DFT results

PBEsol gives BaIn<sub>6</sub>Pb<sub>2</sub> (space group #123) a compression modulus of 30 GPa.
HSE06 predicts that WAu<sub>4</sub> (space group #87) has a compression modulus of 189 GPa.
LDA predicts that Mg<sub>2</sub>Sc<sub>2</sub>Cu (space group #139) has a compression modulus of 60 GPa.
PET-OMat-S (machine-learned potential) gives Sr<sub>6</sub>CTeCl<sub>6</sub> (space group #123) a compression modulus of 27 GPa.